According to r2SCAN+rVV10, Ge₅F₁₂ (P2₁/c) has a dNN(Ge–F) of 1.76 Å.
At the r2SCAN+rVV10 level, CaGe₂P₂ (R3̄m) shows a dNN(Ge–P) of 2.49 Å and a dNN(Ca–P) of 2.90 Å.
At the r2SCAN+U level, RhNiF₆ (R3̄) shows a dNN(Rh–F) of 1.92 Å and a dNN(Ni–F) of 1.99 Å.
At the r2SCAN+rVV10 level, CuPdBa₂ (R3m) shows a dNN(Pd–Cu) of 2.59 Å, a dNN(Ba–Cu) of 3.29 Å and a dNN(Ba–Pd) of 3.29 Å.
According to r²SCAN, SnIn₂O₅ (Cmcm) has a dNN(Sn–O) of 1.99 Å and a dNN(In–O) of 2.08 Å.
According to r²SCAN, SnSr₂O₄ (Cmce) has a dNN(Sn–O) of 2.05 Å and a dNN(Sr–O) of 2.41 Å.
At the r2SCAN+rVV10 level, AmS₂Br₂ (C2/m) shows a first-neighbor distance r(S–S) of 2.00 Å, a dNN(Am–S) of 2.83 Å and a dNN(Am–Br) of 2.89 Å.
At the r²SCAN level, Mo₂ScKO₈ (P3̄m1) shows a dNN(Mo–O) of 1.72 Å, a dNN(Sc–O) of 2.09 Å and a dNN(K–O) of 2.85 Å.
At the r²SCAN level, InAgCuY (F4̄3m) shows a dNN(Cu–In) of 2.94 Å, a dNN(Y–Ag) of 2.94 Å and a dNN(Y–Cu) of 2.94 Å.
At the r2SCAN+rVV10 level, ordered Mg₀.₇₅Cd₀.₂₅Te (P4̄m2) shows a dNN(Mg–Te) of 2.78 Å and a dNN(Cd–Te) of 2.82 Å.
At the r2SCAN+U level, Zn₃V₄P₆O₂₄ (P1̄) shows a dNN(P–O) of 1.49 Å, a dNN(V–O) of 1.90 Å and a dNN(Zn–O) of 1.95 Å.
According to r²SCAN, Eu₂CoS₂O₁₄Te₂ (P1̄) has a dNN(S–O) of 1.46 Å, a dNN(Te–O) of 1.86 Å, a dNN(Co–O) of 1.91 Å and a dNN(Eu–O) of 2.43 Å.